Computed values

| Crystal | Symmetry | Case | Method | Remark | Result |
|---|---|---|---|---|---|
| the aqueous cleavage of the Si-Si bond of SiF2-Si on an edge of a ten-atom cage cut from silicon and capped with H, as on a (100) face (a cluster model of silicon) by F⁻ | - | 3 further explicit waters, etchant at 1 mol/L, associative path | PBE0-D3(BJ)/SMD//B3LYP-D4 | this method missed its lab check | maximum Gibbs energy rise from the reactants or any minimum to a later transition state at 25 °C 51.7 kJ mol⁻¹; log₁₀(k$_{TST}$/s⁻¹) per bond (25 °C, [etchant] = 1 M) 3.7 |
| amorphous Al$_2$O$_3$ with 7.2 OH nm⁻² after the reaction O-H* + MoOCl$_4$ → O-MoOCl$_3$* + HCl | - | reaction MoOCl3* + H2 → MoHOCl2* + HCl, 1.11 nm² surface unit cell | optB88-vdW//r2SCAN+rVV10 | not checked against measurements; one patch of a glass that a learned potential made; the slab has a lower form | activation energy E$_a$ referenced to the adsorbed state 1.07 eV; apparent activation energy relative to the separated reactants 0.94 eV; adsorbed-product state energy with respect to the isolated reactants 0.71 eV; energy of the separated products relative to the separated reactants 1.11 eV; E$_{des}$ of the gaseous product 0.40 eV |
| H_i in amorphous InGaZnO$_4$ generated with a cooling rate of 270 K/ps | - | structure 5, 168 atoms per cell | HSE06 + transition-state theory with r2SCAN prefactors | a learned potential made the glass; the activation energy is too high, to judge by measurements; the highest saddle's energy is only estimated | log10 D (cm²/s) at 100 °C, E$_F$ at the CBM, with trapping in charge state -1 -15.1; log10 D (cm²/s) at 200 °C, E$_F$ at the CBM, with trapping in charge state -1 -12.2; log10 D (cm²/s) at 300 °C, E$_F$ at the CBM, with trapping in charge state -1 -10.3; log10 D (cm²/s) at 400 °C, E$_F$ at the CBM, with trapping in charge state -1 -9.0 |
| acid dissociation equilibrium [Co(NH$_3$)$_4$(H$_2$O)$_2$]³⁺ ⇌ [Co(NH$_3$)$_4$(OH)(H$_2$O)]²⁺ + H⁺ in water | - | - | ωB97M-V/SMD//B3LYP-D4 with 12 explicit outer waters plus a DLPNO-CCSD(T) correction found without them | the same calculation in ωB97M-V/SMD missed its lab check; the method's mean absolute error on like measurements is 1.9 log units | ionisation constant pKa at 25 °C 4.0 |
| Cu at the (10-12)[1-210] symmetric tilt grain boundary in hcp Ru | - | one solute atom per 0.69 nm² | r2SCAN meta-GGA | not checked against measurements | solute segregation energy at the fracture surface, lowest-energy site of both surfaces, relative to a substitutional site in bulk Ru (negative means attraction to the surface) -1.29 eV |
| amorphous In-Ga-Zn oxide (In:Ga:Zn = 1:2:1) | - | In atom (neighbours O at 2.08, 2.08, 2.09, 2.16 and 2.27 Å; nearest metal Zn at 2.96 Å; 4.05 Å from the defect) at interstitial H (charge 0; as H on metal; nearest metals Zn at 1.8 Å, Ga at 2.5 Å, Ga at 2.9 Å, Ga at 3.0 Å and Ga at 3.1 Å) | r2SCAN meta-GGA | a learned potential made the glass; this form is never the stable one in HSE06 | s-channel spin population in the atom's projector augmented-wave sphere -0.001 electrons; p-orbital spin population in the atom's PAW sphere 0.000 electrons; l = 2 spin population in the atom's PAW augmentation sphere 0.000 electrons |
| SiF$_3$N(CH$_3$)$_2$ on a tetragonal MoSi$_2$(110) surface terminated by both Mo and Si atoms | - | - | r2SCAN+rVV10//rev-vdW-DF2 | the same calculation in rev-vdW-DF2 missed its lab check | E$_{ad}$ (negative = bound) -0.85 eV; formation energy w.r.t. CH$_4$(g), NH$_3$(g), SiH$_4$(g), HF(g) and H$_2$(g) -3.50 eV |
| anion dissociation (TaH$_2$Cl$_2$⁻ → TaHCl$_2$⁻ + H, gas phase) | - | - | ωB97M-V//ωB97X-D3(BJ) | not checked against measurements; a ground state's spin is unsure | E$_{diss}$ at 0 K 3.35 eV |
| N$_2$O on Ir(111) | - | - | rev-vdW-DF2 | - | ΔZPVE on adsorption -0.02 eV; net charge of the adsorbed species by Bader analysis -0.64 e; ΔΦ upon adsorption (1 adsorbate per 1.03 nm²) 0.33 eV; highest adsorbate normal-mode frequency (harmonic approximation) 1536 1/cm |
| chlorinated monoclinic HfO2(-111), with 9.2 Cl per nm² | - | reaction Hf(C2H5)3* + Cl* + C2H6(g) → Hf(C2H5)4* + HCl(g) at a top Hf atom (originally bonded to 4 O and 3 Cl), 1.31 nm² cell | RPBE//r2SCAN+rVV10 | not checked against measurements; includes the strain of a crowded layer; may include a rearrangement of the surface | reaction energy of the ligand's uptake 3.22 eV |
| zirconium(IV) silicate | #141 | $\mathrm{Va_{Zr}}$ center, spin-1/2 center with charge -3, near-Cs symmetry | r2SCAN on HSE06 geometries | this charge is never the stable one; the state is in doubt | total spin population on the O atoms 1.02 electrons; total spin population on the Si atoms -0.01 electrons; total spin population on the Zr atoms -0.01 electrons |
| the reaction Ir(acac)2* + H* → Ir(acac)* + Hacac* on Si-terminated IrSi(011) (axes b < a < c) | - | Hacac: acetylacetone (enol), acac: acetylacetonate | optB88-vdW//rev-vdW-DF2 | the same calculation in rev-vdW-DF2 missed its lab check; a much lower path may exist; only an estimate, as no saddle converged | E$_{TS}$ − E$_{IS}$, with the reactants adsorbed separately as the initial state 1.71 eV |
| CsTe2O6 | Fd-3m | r2SCAN structure | r2SCAN+SOC + Boltzmann transport with a constant relaxation time | the same calculation in r2SCAN missed its lab check on Hall coefficients for a constant mean free path; its Fermi surface is small, so slight doping could change this greatly; the mean Hall coefficient's sign depends on the scattering that is assumed | ordinary R$_H$ at 295 K (low-field limit, negative if electron-like) -20.1 ×10⁻¹⁰ m³/C |
| gas-phase EI fragmentation IrOCl$_2$ + e⁻ → [IrOCl]⁺ + Cl + 2e⁻ | - | - | B2GP-PLYP-D3(BJ)//ωB97X-D3(BJ) | not checked against measurements; spin-contaminated | 0 K thermochemical threshold energy 13.09 eV |
| gaseous RhBr2⁺ | - | triplet, cation of: rhodium dibromide | ωB97X-D3(BJ) | a ground state's spin is unsure | Rh–Br distance (center to ligand) 2.236 angstrom; θ(Br–Rh–Br) 92 degrees |
| zirconium | #194 | Ru hopping between interstitial positions | PBEsol on r2SCAN geometries | not checked against measurements | highest saddle-point energy along the Ru diffusion path relative to bulk Ru 1.12 eV |